Zn6Ag3Au2(100) [C2/m, #12] (film 12.5 angstroms in thickness) was studied in DFT (r2SCAN) (remark: doubtful), where its workfunction equals 4.37 eV.

Co3MoW2(110) [Pmm2, #25] (film 6.4 angstroms in thickness) was studied in DFT (PBEsol), where its workfunction equals 4.97 eV.

Within r²SCAN+SOC, RuWTa4(110) [P4/mmm, #123] (film 4.5 angstroms in thickness) is found to have a workfunction of 4.52 eV.

Mo4WSi3(101) [I4/mcm, #140] (film 10.9 angstroms in thickness) was studied in DFT (r2SCAN), where its workfunction equals 4.48 eV.

Within r²SCAN+SOC, Pd2RhV2(110) [I4/mmm, #139] (film 7.6 angstroms in thickness) is found to have a workfunction of 4.58 eV.

Within hybrid DFT (HSE06), the (11-20) surface of Ta2VC2 [R-3m] (7.7 Å film) is found to have a workfunction of 3.32 eV.

A (100) thin film of Mo4W4Ta (approximately 10 Å thick, indexed in the ordered unit cell, with Ti on the outermost Mo sites) was studied in DFT (r2SCAN), where its workfunction equals 3.69 eV.

A (10-10) film of Mn2Ge (about 14 Å thick) was studied in hybrid DFT (HSE06) (remark: doubtful), where its workfunction equals 4.14 eV.

Within hybrid DFT (HSE06), Sn4Co(100) [P4/nbm, #125] (film 12.4 angstroms in thickness) is found to have a workfunction of 4.17 eV.

Within optB86b-vdW, Al3ZnRu2(101) [P4/mmm, #123] (film 11.7 angstroms in thickness) is found to have a workfunction of 4.11 eV.

The (11-20) surface of LaPtPdIn [R3m] (6.9 Å film) was studied in HSE12s+SOC, where its workfunction equals 3.47 eV.

Within r²SCAN+rVV10, RhCoAs2(010) [P21/m, #11] (film 7.0 angstroms in thickness) is found to have a workfunction of 5.30 eV.